low-cristobalite SiO2(101) carrying 4.9 single (Q³) SiOH groups per 100 Å², reaction O-H* + Al(OMe)3 → O-Al(OMe)2* + MeOH (first ligand exchange), 1.63 nm² cell by transition-state theory on HSE06-D3(BJ)//r2SCAN+rVV10 with a ωB97M-V cluster correction (remark: r2SCAN+rVV10 missed its lab check on barriers) → log10(k/s⁻¹) from the adsorbed state at 100 °C 7.9, log10(k/s⁻¹) from the adsorbed state at 200 °C 8.6, log10(k/s⁻¹) from the adsorbed state at 300 °C 9.1, log10(k/s⁻¹) from the adsorbed state at 400 °C 9.4